compound & case & functional & remark & ¹¹⁵In nuclear quadrupole coupling constant (C_Q) [MHz] \\
\hline
low-density amorphous structure of InGaZnO$_4$ at 5.24 grams per cubic centimetre & In atom (bonded to 5 O; 2.48 Å from the defect) at an O vacancy holding one H (charge -1; as H on metal; the missing O was bonded to 2 In and 1 Ga; nearest metals Ga at 1.8 Å, In at 2.2 Å, In at 2.5 Å, Ga at 3.2 Å and In at 3.5 Å) & HSE06 on r²SCAN geometries & such values missed their lab check, which had only other elements; a learned potential made the glass; metals trap two of the electrons, and in HSE06 such forms are almost never as stable as charge +1; includes a lasting rearrangement of the glass & 328 \\